Simulation summary

According to r2SCAN, NiCuSi2 (No. 115) has a mass per unit volume of 5.64 g/cm³, a decomposition energy (negative if stable) of 77 meV per atom, a cohesive energy (E_coh) of 4.68 eV atom⁻¹ and a total DOS at the Fermi energy of 0.32 per eV per atom.